Simulation summary

r2SCAN with HSE06 band edges gives a lithium interstitial in β-SrCN2 (R-3m) (remark: further charges may be stable) a unpaired electrons (charge +1) of 0.00 and a unpaired electrons (charge 0) of 1.
r2SCAN with HSE06 band edges gives a nitrogen interstitial in wurtzite ZnO (remark: further charges may be stable) an emission width at 300 K (hole capture at charge 0) of 0.65 eV.
r2SCAN gives the BaAg2S2(0001) surface (P-3m1) (outermost layer Ag, subsurface S, from the bulk band edges) an ionization energy of 5.16 eV.
DD-RSH-CAM gives Ga on Si's site in AgGaSiS4 (I-4) (remark: further charges may be stable) a transition level above valence band (+1/0) of 0.62 eV, a transition level below conduction band (+1/0) of 3.65 eV, a transition level above valence band (0/-1) of 0.75 eV and a transition level below conduction band (0/-1) of 3.53 eV.
r2SCAN gives the CuZn2IrO6(001) surface (P2_1/c) (outermost layer Zn, subsurface O, from the bulk band edges) an ionization energy of 5.29 eV.
r2SCAN gives the (001) surface of Ba2IrO4 (I4/mmm) (ending in O over Ba) an outer atoms move out from slab middle (O) of 0.02 Å.
r2SCAN gives S migration by the vacancy mechanism in ZrO2 (monoclinic, on O's site, paired with a vacancy of O, charge 0) (remark: In HSE06, in the smaller cell, the end of a hop relaxed to below the form that HSE06's barrier counts from, so that barrier may be too low by about 0.1 eV; this method missed its lab check) a migration barrier (along [0 1 0]) of 2.50 eV.
r2SCAN+rVV10 gives the (11-20) surface of HgTe (P3221) (ending in Te over 2 Hg (out of 3 Hg) and Te, from the bulk band edges) an ionization energy of 5.16 eV. Experimentally, HgTe (F-43m) has an ionisation energy of 5.5 eV (photoelectric threshold).
HSE06 predicts that the (001) surface of Cd2GeSiAs4 (I-4) (ending in half a plane of As over CdSi, from the bulk band edges) has an electron affinity of 4.43 eV.
r2SCAN with HSE06 band edges predicts that Te vacancy in Cu2CdSiTeSe3 (Cm) (in the growth that favours it most) has a formation energy with Fermi level at valence band top (charge +2) of 1.63 eV, a formation energy with Fermi level at valence band top (charge +1) of 2.15 eV, a formation energy with Fermi level at valence band top (charge 0) of 1.87 eV, a formation energy with Fermi level at valence band top (charge -1) of 3.13 eV and a formation energy with Fermi level at valence band top (charge -2) of 4.64 eV.
r2SCAN predicts that vacancy-assisted diffusion of substitutional arsenic on silicon sites in fluorite-type NiSi2 has a migration barrier (in all three dimensions) of 1.46 eV and a top of the highest hop in which the guest moves of 1.26 eV.
HSE06 gives the ordered CaTe0.2Se0.8(310) surface (I4/m) (outermost layer Ca, subsurface Ca3TeSe4, from the bulk band edges) an ionization energy of 5.14 eV.
r2SCAN with HSE06 band edges predicts that a nitrogen-on-gallium antisite in ordered Ga0.25Al0.75N (Cm) has a unpaired electrons (charge +2) of 0.00, a unpaired electrons (charge +1) of 1, a unpaired electrons (charge 0) of 0.00, a unpaired electrons (charge -1) of 1, a unpaired electrons (charge -2) of 0.00 and a unpaired electrons (charge -3) of 1.
r2SCAN predicts that the half-Heusler TaCoSn(311) surface (outermost layer Co, subsurface Ta, from the bulk band edges) has an electron affinity of 3.22 eV.
r2SCAN+U gives orthorhombic GdVO3 a volume of 11.5 Å³ per atom.
PBE0 predicts that a substitutional tungsten impurity at the hafnium site paired with a substitutional gallium impurity at the hafnium site in ordered Hf0.5Zr0.5O2 (Pc) (an ordered alloy) (remark: a level of Ga_Hf–W_Hf may be missing) has a binding energy (positive if they attract) (Ga_Hf(0) + W_Hf(+2) → Ga_Hf–W_Hf(+2)) of 0.39 eV, a binding energy (positive if they attract) (Ga_Hf(-1) + W_Hf(+2) → Ga_Hf–W_Hf(+1)) of 0.69 eV, a binding energy (positive if they attract) (Ga_Hf(-1) + W_Hf(+1) → Ga_Hf–W_Hf(0)) of 0.42 eV, a binding energy (positive if they attract) (Ga_Hf(-1) + W_Hf(0) → Ga_Hf–W_Hf(-1)) of 0.05 eV and a binding energy (positive if they attract) (Ga_Hf(-1) + W_Hf(-1) → Ga_Hf–W_Hf(-2)) of 0.00 eV.